First-principles data

compound & space group & system & theory & remark & result \\
\hline
scandium trialuminide (Al3Sc) & Pm-3m, no. 221 & Co_Al defect & RPBE on r²SCAN geometries & - & magnetic moment on the Co atom 0.0 Bohr magnetons \\
O-doped Σ3 (111)[1-10] symmetric tilt grain boundary of fcc Ir & - & Γ = 1/0.77 atoms/nm² & RPBE & only its sign in r2SCAN was checked against measurements & Rice-Wang change in work of separation per solute atom, solute at its most stable site on either fracture surface (negative if embrittling) -3.54 eV \\
gaseous CrCl2 & - & name: chromium dichloride & CCSD(T)//ωB97X-D3(BJ) & not checked against measurements & adiabatic ionisation potential (AIP) 9.65 eV; EA (vertical) 2.14 eV; EA_adiab 2.50 eV; vertical electron detachment energy of the anion 2.70 eV \\
[SbF3(OH)3]⁻ dissolved in water & - & octahedrally coordinated, singlet spin state & B3LYP-D4/C-PCM with no outer waters & - & shortest Sb–F bond distance 1.971 Å; largest antimony–fluorine bond distance 1.980 Å; shortest Sb–O(hydroxide) distance 1.978 Å; greatest antimony–oxygen distance to coordinated OH⁻ 1.984 Å \\
a-Ga-Zn-O (cation ratio Ga:Zn = 1:5) & - & O atom (bonded to 4 Zn; 3.58 Å from the defect) at an O vacancy holding two H (charge 0; as two H on metals; the missing O was bonded to 4 Zn; nearest metals Zn at 1.7 Å, Zn at 1.8 Å, Zn at 2.8 Å, Zn at 2.9 Å and Zn at 3.7 Å) & HSE06 on r²SCAN geometries & such values missed their lab check; a learned potential made the glass & oxygen-17 quadrupolar coupling C_Q 1.62 MHz \\
the gas-phase ion-pair formation e⁻ + Ge(O)Me2 → GeMe2⁺ + O⁻ + e⁻ & - & - & CCSD(T)//ωB97X-D3(BJ) & not checked against measurements & thermochemical threshold at 0 K 11.43 eV \\
gas-phase dissociative electron attachment e⁻ + Ta(O)Me → TaMe + O⁻ & - & - & PBE0-D3(BJ)//ωB97X-D3(BJ) & not checked against measurements & thermochemical threshold at 0 K 6.61 eV \\
gaseous Ru(acac)(CO)⁻ & - & triplet, anion of: (acetylacetonato)(carbonyl)ruthenium & ωB97M-V//ωB97X-D3(BJ) & the singlet is spin-contaminated, so the true gap may differ much; a ground state's spin is unsure & electronic energy of the singlet state with respect to the triplet state 0.11 eV \\